DFT results

Q: What does harmonic transition-state theory on RPBE//rev-vdW-DF2 give for the conversion of surface-bound SiH$_{4}$ to surface-bound SiH$_{3}$ and one H adatom on Rh(111) with acac preadsorbed at an areal density of 1.9 nm⁻² (1.57 nm² cell, acac: acetylacetonate) (remark: an adsorbed state may be short-lived; the saddle is mainly another motion than the bond's breaking)?
A: The log10 of the reverse reaction rate per site in s⁻¹ at unit coverages and 300 °C is -3.9.

Task: estimate the harmonic transition-state theory on r2SCAN+rVV10//rev-vdW-DF2 result for the reaction HCl* → Cl* + H* on Al/Ni-terminated NiAl(110) precovered with 8.5 O per nm² (slab cell with a surface area of 0.94 nm²) (remark: the same calculation in rev-vdW-DF2 missed its lab check on clean surfaces' barriers; the surface itself rearranges; the layer rearranges into a higher form than its reference, and a lower one may exist; the barrier may be too high, as the path starts above the reactants' lowest state).
Answer: log10 of the reverse reaction rate per site in s⁻¹ at unit coverages and 300 °C 1.7

Q: What does harmonic transition-state theory on RPBE//rev-vdW-DF2 give for loss of one F atom from adsorbed SiClF to the surface, forming SiCl* and F*, on Si-terminated MoSi$_{2}$(112) in the tetragonal phase (remark: the surface itself rearranges; the saddle has no imaginary mode on a rigid slab)?
A: The log10 of the reverse reaction rate per site in s⁻¹ at unit coverages and 300 °C is 2.6.

Q: What does harmonic transition-state theory on optB88-vdW//rev-vdW-DF2 give for the reaction CHCHC* → CHC* + CH* on Si-terminated TaSi2(10-12) (remark: the same calculation in rev-vdW-DF2 missed its lab check on barriers; a much lower path may exist)?
A: The log10 of the reverse reaction rate per site in s⁻¹ at unit coverages and 300 °C is -1.2.

Q: What does harmonic transition-state theory on RPBE//rev-vdW-DF2 give for the adsorbate reaction HCl* + O* ⟶ OH* + Cl* on the (0001) surface of ruthenium?
A: The log10 of the reverse reaction rate per site in s⁻¹ at unit coverages and 300 °C is 4.3.

Task: estimate the harmonic transition-state theory on optB88-vdW//rev-vdW-DF2 result for the surface step SiH$_{3}$OC(CF$_{3}$)(CHC(CF$_{3}$)(O))* → SiH$_{2}$OC(CF$_{3}$)(CHC(CF$_{3}$)(O))* + H* on the Ir(111) surface (remark: the same calculation in rev-vdW-DF2 missed its lab check on barriers; a pose with a barely broken bond is lower; the path may rise further; it probably has a faster way to split; only an estimate, as no saddle converged).
Answer: log10 of the reverse reaction rate per site in s⁻¹ at unit coverages and 300 °C -12.2

Task: estimate the harmonic transition-state theory on r2SCAN+rVV10//rev-vdW-DF2 result for Al(CH$_{2}$CHCH$_{2}$)(C$_{2}$H$_{5}$)$_{2}$* dissociation into Al(C$_{2}$H$_{5}$)$_{2}$* and CH$_{2}$CHCH$_{2}$* on the Al/Co-terminated CoAl(110) surface (remark: the same calculation in rev-vdW-DF2 missed its lab check on barriers; the saddle has no imaginary mode on a rigid slab; the slab's lower magnetic state isn't used).
Answer: log10 of the reverse reaction rate per site in s⁻¹ at unit coverages and 300 °C 9.5 and log10 of the reaction probability per gas-surface collision at 300 °C 0.0

Task: estimate the harmonic transition-state theory on rev-vdW-DF2 result for dissociation of adsorbed cyclo[CH(SiCl)CHCHCHCH] into adsorbed Cp and adsorbed SiCl on Si-terminated C54-TiSi$_{2}$(111) (remark: this method missed its lab check on barriers; the surface itself rearranges).
Answer: log10 of the reverse reaction rate per site in s⁻¹ at unit coverages and 300 °C 6.3

Task: estimate the harmonic transition-state theory on rev-vdW-DF2 result for the reaction AlH(CH3)2I* + TiI3* → Ti(CH3)I3* + AlH(CH3)I* on Al-terminated γ-TiAl(110) (remark: this method missed its lab check on barriers; only an estimate, as no saddle converged).
Answer: log10 of the reverse reaction rate per site in s⁻¹ at unit coverages and 300 °C 9.8

Q: What does harmonic transition-state theory on optB88-vdW//rev-vdW-DF2 give for the reaction SiH2F* → SiHF* + H* on W(110) (remark: the same calculation in rev-vdW-DF2 missed its lab check on barriers)?
A: The log10 of the reverse reaction rate per site in s⁻¹ at unit coverages and 300 °C is 9.3.

Task: estimate the harmonic transition-state theory on optB88-vdW//rev-vdW-DF2 result for the conversion of adsorbed Al(CH$_{3}$)$_{2}$Cl and adsorbed TaCl$_{5}$ into adsorbed Al(CH$_{3}$)$_{2}$Cl$_{2}$ and adsorbed TaCl$_{4}$ on Al-terminated Al$_{3}$Ta(110) (remark: the same calculation in rev-vdW-DF2 missed its lab check on barriers; the program warned about an electronic state; further bonds break past the saddle).
Answer: log10 of the reverse reaction rate per site in s⁻¹ at unit coverages and 300 °C 0.1

Q: What does harmonic transition-state theory on optB88-vdW//rev-vdW-DF2 give for scission of TiF* into Ti* and F* on a Ti$_{5}$Si$_{3}$(0001) surface exposing both Si and Ti (remark: the same calculation in rev-vdW-DF2 missed its lab check on barriers; the program warned about an electronic state)?
A: The log10 of the reverse reaction rate per site in s⁻¹ at unit coverages and 300 °C is 4.2.

Task: estimate the harmonic transition-state theory on rev-vdW-DF2 result for Mo(NO)* → Mo* + NO* on the Mo(110) surface (remark: this method missed its lab check on barriers).
Answer: log10 of the reverse reaction rate per site in s⁻¹ at unit coverages and 300 °C 7.8

Q: What does harmonic transition-state theory on rev-vdW-DF2 give for the surface reaction NH$_{3}$(ads) + O(ads) → NH$_{2}$(ads) + OH(ads) on Si-terminated IrSi(011) (lattice parameters b < a < c) (remark: this method missed its lab check on barriers; the saddle is mainly another motion than the bond's breaking)?
A: The log10 of the reverse reaction rate per site in s⁻¹ at unit coverages and 300 °C is 2.6.

Q: What does harmonic transition-state theory on rev-vdW-DF2 give for the Langmuir–Hinshelwood step SiF(a) + H(a) → HF(a) + Si(a) on the Ni-terminated (100) face of delta-phase Ni$_{2}$Si (cell edges ordered b < a < c) (remark: this method missed its lab check on barriers; the surface itself rearranges)?
A: The log10 of the reverse reaction rate per site in s⁻¹ at unit coverages and 300 °C is 8.7.

Q: What does harmonic transition-state theory on r2SCAN+rVV10//rev-vdW-DF2 give for the surface reaction Mo(HF)NF$_{3}$(ads) → MoNF$_{3}$(ads) + HF(ads) on Mo/N-terminated β-Mo$_{2}$N(001) (remark: the same calculation in rev-vdW-DF2 missed its lab check on barriers; a lower minimum than the products' lies just after the saddle)?
A: The log10 of the reverse reaction rate per site in s⁻¹ at unit coverages and 300 °C is 9.3.

Q: What does harmonic transition-state theory on rev-vdW-DF2 give for the conversion of adsorbed CH$_{3}$CH(CH$_{3}$)O and adsorbed N$_{2}$H$_{4}$ into adsorbed CH$_{3}$CH(CH$_{3}$)OH and adsorbed NH$_{2}$NH on N/Ti-terminated TiN(100) (remark: this method missed its lab check on barriers)?
A: The log10 of the reverse reaction rate per site in s⁻¹ at unit coverages and 300 °C is 13.1.

Task: estimate the harmonic transition-state theory on r2SCAN+rVV10//rev-vdW-DF2 result for the reaction Al(CH3CH(CH2)CH3)2* + RhCl3* → Al(CH3CH(CH2)CH3)2Cl* + RhCl2* on Al/Rh-terminated RhAl(110) (remark: the same calculation in rev-vdW-DF2 missed its lab check on barriers; an adsorbate has partly split).
Answer: log10 of the reverse reaction rate per site in s⁻¹ at unit coverages and 300 °C -2.1

Q: What does harmonic transition-state theory on RPBE//rev-vdW-DF2 give for CH$_{2}$OH* dissociation to CH$_{2}$* + OH* on Si-terminated WSi$_{2}$(112) (tetragonal phase) (remark: the surface itself rearranges)?
A: The log10 of the reverse reaction rate per site in s⁻¹ at unit coverages and 300 °C is -8.6.

Q: What does harmonic transition-state theory on optB88-vdW//rev-vdW-DF2 give for the reaction CuH* → Cu* + H* on Al-terminated θ-CuAl2(001) (remark: the same calculation in rev-vdW-DF2 missed its lab check on barriers; the surface itself rearranges; a lower minimum than the products' lies just after the saddle)?
A: The log10 of the reverse reaction rate per site in s⁻¹ at unit coverages and 300 °C is 11.7.

Task: estimate the harmonic transition-state theory on rev-vdW-DF2 result for the reaction Zn(C2H5)Cl* → Zn(C2H5)* + Cl* on Ni(111) (remark: this method missed its lab check on barriers; no saddle, as the path falls straight to the products; a reactant or product has no intact minimum).
Answer: log10 of the reverse reaction rate per site in s⁻¹ at unit coverages and 300 °C 9.6

Q: What does harmonic transition-state theory on rev-vdW-DF2 give for the elementary step CH$_{3}$C(CH$_{3}$)O* + O* → CH$_{3}$C(CH$_{2}$)O* + OH* on Cu(111) (remark: this method missed its lab check on barriers)?
A: The log10 of the reverse reaction rate per site in s⁻¹ at unit coverages and 300 °C is 10.2.

Q: What does harmonic transition-state theory on RPBE//rev-vdW-DF2 give for the decomposition of chemisorbed or physisorbed SiClI$_{3}$ to surface-bound SiClI$_{2}$ and I on Ni/Si-terminated NiSi(111) (remark: the saddle is mainly another motion than the bond's breaking)?
A: The log10 of the reverse reaction rate per site in s⁻¹ at unit coverages and 300 °C is -3.1 and the log10 of the reaction probability per gas-surface collision at 300 °C is -9.6.

Q: What does harmonic transition-state theory on rev-vdW-DF2 give for Co(CH$_{2}$CHCH$_{2}$)(CO)$_{3}$* dissociation to Co(CH$_{2}$CHCH)(CO)$_{3}$* and H* on the Co/Si-terminated CoSi(100) surface with 14.1 preadsorbed Si atoms per nm² (slab cell with a surface area of 1.56 nm²) (remark: this method missed its lab check on clean surfaces' barriers; the surface itself rearranges; an adsorbed state may be short-lived; may be too fast, as any rise to the separated fragments isn't counted)?
A: The log10 of the reverse reaction rate per site in s⁻¹ at unit coverages and 300 °C is 0.4.

Task: estimate the harmonic transition-state theory on rev-vdW-DF2 result for the reaction Al(EtCp)Cl* → Al(EtCp)* + Cl* on Al-terminated RuAl(100) (remark: this method missed its lab check on barriers; a lower minimum than the products' lies just after the saddle).
Answer: log10 of the reverse reaction rate per site in s⁻¹ at unit coverages and 300 °C 12.4

Task: estimate the harmonic transition-state theory on optB88-vdW//rev-vdW-DF2 result for CHCHCHCHC dissociation into CHCHCH and CHC on the Si-terminated (011) surface of PtSi (lattice axes b < a < c) (remark: the same calculation in rev-vdW-DF2 missed its lab check on barriers).
Answer: log10 of the reverse reaction rate per site in s⁻¹ at unit coverages and 300 °C 2.1